Calculated properties

compound	case	method	remark	energy of the segregated solute minus that of the solute on a substitutional site in bulk Ru [eV]
manganese impurity at the (11-23)[1-100] symmetric tilt boundary in hexagonal close-packed ruthenium	Ru substitutional site, 1.2 Å off the boundary plane, 1 solute/0.83 nm²	DFT-r2SCAN	this method missed its lab check	-0.35